Computed values

compound & space group & case & theory & remark & defect formation energy [eV] \\
\hline
CaLa$_3$Fe$_4$O$_{12}$ & No. 6 & La$_{Fe}^{×}$ (site 2 of 2), vs. pure elements, 40 atoms/cell & PBEsol & doubtful: two programs disagree under PBEsol & -0.61 \\
ScCrO3 & Pnma & neutral Cr vacancy, 40-atom cell, from the pure elements & r²SCAN & not the ground state; doubtful & 6.21 \\
ordered Mg$_{0.25}$Cd$_{0.5}$Hg$_{0.25}$S & No. 6 & Mg$_{Cd}^{×}$ (site 1 of 2), vs. pure elements, 32 atoms/cell & PBEsol & - & -1.56 \\
Sr2Ir5Ge4 & Fmmm & neutral Ir vacancy (site 1 of 3), 33-atom cell, from the pure elements & HSE06 & doubtful: it includes the strain energy of another functional's geometry & 2.23 \\
ordered In$_{0.875}$Ga$_{0.125}$P$_{0.75}$As$_{0.25}$ & No. 6 & As$_{P}^{×}$ (site 1 of 6), vs. pure elements, 32 atoms/cell & PBEsol & - & 0.11 \\
Ac$_2$ZnMnO$_6$ & No. 12 & Va$_{O}^{×}$ (site 1 of 2), vs. pure elements, 30 atoms/cell & PBEsol & - & 4.32 \\
Ti2Pt2Cu2InAl & P-4m2 & neutral Ti-on-Al antisite, 32-atom cell, from the pure elements & PBEsol & - & 0.99 \\
SrCa2WN4 & Pmn21 & neutral W vacancy, 32-atom cell, from the pure elements & LDA & doubtful: it includes the strain energy of another functional's geometry & 7.87 \\
cubic CaMn$_7$O$_{12}$ & - & Va$_{Mn}^{×}$ (6-fold site), vs. pure elements, 40 atoms/cell & PBEsol & not the ground state & 2.61 \\
Sc$_{10}$Ga$_3$Sb$_3$ & No. 189 & Sc$_{Sb}^{×}$, vs. pure elements, 32 atoms/cell & HSE06 & doubtful: it includes the strain energy of another functional's geometry & 4.10 \\
Rb$_2$CaNiF$_6$ & No. 225 & Va$_{F}^{×}$, vs. pure elements, 30 atoms/cell & r²SCAN & - & 5.87 \\
ThFe$_2$Si$_2$ & No. 139 & Va$_{Si}^{×}$, vs. pure elements, 25 atoms/cell & PBEsol & - & 4.41 \\
NbWIr$_6$ & No. 187 & H$_{i}^{×}$, vs. pure elements, 24 atoms/cell & PBEsol & - & 0.64 \\
RuCu3Zn4 & P4/mmm & neutral Ru vacancy, 32-atom cell, from the pure elements & r²SCAN & - & 0.49 \\
Cs$_2$TlMnCl$_6$ & No. 225 & Va$_{Cl}^{×}$, vs. pure elements, 40 atoms/cell & HSE06 & doubtful: it includes the strain energy of another functional's geometry & 0.27 \\
NbMn$_4$In & No. 216 & In$_{Nb}^{×}$, vs. pure elements, 24 atoms/cell & PET-OMat-S (machine-learned potential) & - & 2.32 \\
Ta$_2$PdSe$_6$ & No. 12 & Va$_{Pd}^{×}$, vs. pure elements, 45 atoms/cell & r2SCAN+rVV10 & - & 2.23 \\
Pd$_5$Cu$_3$ & No. 65 & Va$_{Pd}^{×}$ (site 3 of 3), 32-site supercell, μ_Pd at the Pd-rich limit & MACE-MPA-0 (machine-learned potential) & - & 1.26 \\
Pb4Cd3S5Te2 & P1 & neutral Pb vacancy (site 2 of 4), 28-atom cell, from the pure elements & LDA & doubtful: it includes the strain energy of another functional's geometry & 1.85 \\
Sr$_2$Ir$_4$SnSb$_3$ & No. 115 & Sb$_{Ir}^{×}$ (site 3 of 3), vs. pure elements, 30 atoms/cell & rev-vdW-DF2 & doubtful: it includes the strain energy of another functional's geometry & 1.72 \\
ZrMnZn$_4$ & No. 216 & Va$_{Mn}^{×}$, vs. pure elements, 24 atoms/cell & PBEsol & - & 1.76 \\
ordered Sn$_{0.0625}$Si$_{0.4375}$Ge$_{0.5}$ & No. 25 & Si$_{Ge}^{×}$ (site 3 of 6), vs. pure elements, 32 atoms/cell & mBEEF & doubtful: it includes the strain energy of another functional's geometry & 0.03 \\
TaNb$_8$ & No. 139 & Va$_{Nb}^{×}$ (next to 8 Nb), 27-site supercell, μ_Ta at the Ta-rich limit & mBEEF & doubtful: it includes the strain energy of another functional's geometry & 3.05 \\
WMo$_2$S$_5$Te & No. 156 & W$_{Te}^{×}$, vs. pure elements, 36 atoms/cell & PBEsol & doubtful: it includes the strain energy of another functional's geometry & 4.18 \\
Mg$_2$Au & No. 62 & Au$_{Mg}^{×}$ (site 1 of 2), 24-site supercell, μ_Au at the Au-rich limit & r2SCAN+SOC & doubtful: it includes the strain energy of another functional's geometry & -0.85 \\
Y$_6$CSe$_5$ & No. 12 & Se$_{i}^{×}$, vs. pure elements, 36 atoms/cell & HSE06 & doubtful: it includes the strain energy of another functional's geometry & 1.04 \\
ordered CuGa$_{0.5}$Al$_{0.5}$O$_2$ & No. 51 & Va$_{Ga}^{×}$, vs. pure elements, 32 atoms/cell & SCAN+rVV10 & doubtful: it includes the strain energy of another functional's geometry & 6.96 \\
FeRh$_2$Co & No. 119 & Va$_{Co}^{×}$, vs. pure elements, 32 atoms/cell & HSE06 & doubtful: it includes the strain energy of another functional's geometry & 2.14 \\
TaWMoP$_3$ & No. 25 & Va$_{Ta}^{×}$ (site 2 of 2), vs. pure elements, 48 atoms/cell & HSE06 & doubtful: it includes the strain energy of another functional's geometry & 3.62 \\
Ga2NP & Cm & neutral Ga vacancy (site 1 of 4), 32-atom cell, from the pure elements & r2SCAN+D3(BJ) & doubtful: it includes the strain energy of another functional's geometry & 2.95 \\
HfZr$_2$Pt$_4$Sb$_4$ & No. 121 & Va$_{Sb}^{×}$ (4-fold site), vs. pure elements, 33 atoms/cell & PBEsol & - & 4.24 \\
YAgPd6O8 & Pm-3 & neutral O vacancy, 32-atom cell, from the pure elements & r2SCAN+rVV10 & - & 3.05 \\